| compound | case | functional | remark | minimum pseudocubic lattice parameter [Å] | middle pseudocubic lattice parameter [Å] | longest pseudocubic axis [Å] |
|---|---|---|---|---|---|---|
| antipolar orthorhombic (Pbca) Hf0.5Zr0.5O2 with Mg on 3.12% of the cation sites and compensating vacancies on 1.56% of the O sites | clamped to the polar phase's (111) plane at 0% biaxial strain, in its own lowest orientation, one quasi-random Zr16Hf15MgO63 cell | LDA | not checked against measurements | 4.980 | 5.026 | 5.195 |
| Ca-doped tetragonal (P42/nmc) Hf0.5Zr0.5O2 with Ca on 3.12% of cation sites and compensating vacancies on 1.56% of O sites | stress-free, one quasi-random Zr16Hf15CaO63 cell | r2SCAN | not checked against measurements | 5.087 | 5.088 | 5.202 |
| monoclinic P21/c Hf0.5Zr0.5O2 doped with 18.8% Si on the cation sites | stress-free, one quasi-random Hf13Zr13Si6O64 cell | LDA | not checked against measurements; the monoclinic phase is strongly distorted | 4.991 | 5.014 | 5.271 |
| monoclinic (P21/c) ZrO2 with Al on 6.25% of the cation sites and compensating vacancies on 1.56% of the O sites | clamped to the polar phase's (001) plane at +3% biaxial strain, in its own lowest orientation, one quasi-random Zr30Al2O63 cell | r²SCAN+rVV10 | not checked against measurements | 5.102 | 5.195 | 5.414 |
| Mg-doped tetragonal (P42/nmc) ZrO2 with Mg on 3.12% of cation sites and compensating vacancies on 1.56% of O sites | clamped to the polar phase's (001) plane at -3% biaxial strain, in its own lowest orientation, one quasi-random Zr31MgO63 cell | LDA | not checked against measurements | 4.864 | 5.047 | 5.139 |
| Hf0.5Zr0.5O2 + 3.12 at.% Zn (cation basis), orthorhombic Pbca, antipolar, with 1.56% of O sites empty to balance the dopant charge | stress-free, one quasi-random Zr16Hf15ZnO63 cell | LDA | not checked against measurements | 4.965 | 5.028 | 5.186 |
| monoclinic P21/c HfO2 doped with 6.25% Ce on the cation sites | clamped to the polar phase's (001) plane at 0% biaxial strain, in its own lowest orientation, one quasi-random Hf30Ce2O64 cell | PBEsol | not checked against measurements | 5.045 | 5.247 | 5.284 |
| m-phase ZrO2 (P21/c) containing yttrium at 6.25% and tantalum at 6.25% of all cations | clamped to the polar phase's (001) plane at 0% biaxial strain, in its own lowest orientation, one quasi-random Zr28Y2Ta2O64 cell | LDA | not checked against measurements | 5.024 | 5.216 | 5.237 |
| monoclinic (P21/c) ZrO2 where Nb occupies 12.5% of the cation sites and N occupies 6.25% of the anion sites | stress-free, one quasi-random Zr28Nb4O60N4 cell | HSE06 | not checked against measurements | 5.125 | 5.172 | 5.312 |
| Er-doped tetragonal (P42/nmc) HfO2 with Er on 6.25% of cation sites and compensating vacancies on 1.56% of O sites | stress-free, one quasi-random Hf30Er2O63 cell | r²SCAN+rVV10 | not checked against measurements | 5.063 | 5.071 | 5.151 |
| antipolar orthorhombic HfO2 (Pbca) with 6.25 cat.% Al, 3.12 cat.% Si and charge-compensating oxygen vacancies (1.56% of O sites) | stress-free, one quasi-random Hf29Al2SiO63 cell | r2SCAN | not checked against measurements | 5.003 | 5.046 | 5.173 |
| monoclinic (P21/c) Hf0.5Zr0.5O2 with S on 6.25% of the anion sites | stress-free, one quasi-random Hf16Zr16O60S4 cell | r2SCAN | not checked against measurements | 5.187 | 5.242 | 5.301 |